r2SCAN+rVV10 predicts that adsorbed Fe cluster of size n = 3 on W(110) (most stable isomer lying flat on the surface) has a shortest Fe-Fe distance within the cluster of 2.56 Å, a shortest distance to a surface W atom of 2.40 Å, a net Bader charge on the cluster of -0.01 e, a net Hirshfeld spin moment on the cluster of 9.2 μB and an adhesion energy against the free cluster frozen in this shape (positive if bound) of 10.36 eV.